Computed values

a 3-atom Nb cluster on Ir(111) (lowest form found, unreacted with the surface) was studied in DFT (PBEsol) (remark: the same calculation in r2SCAN+rVV10 missed its lab check; the program warned about an electronic state), where its binding energy per atom against free atoms (positive if bound) equals 7.49 eV.